Calculated properties

We ran PBE0-D3(BJ)//ωB97X-D3(BJ) on the gas-phase dissociative electron attachment e⁻ + GeMeBr2 → GeBr2⁻ + CH3 (remark: not checked against measurements) and found that its reaction threshold energy from thermochemistry at 0 K is -0.29 eV. We ran ωB97M-V//ωB97X-D3(BJ) on the gas-phase dissociative electron attachment e⁻ + SnCl2(NEt2) → SnCl(NEt2)⁻ + Cl (remark: not checked against measurements) and found that its reaction threshold energy from thermochemistry at 0 K is 1.37 eV.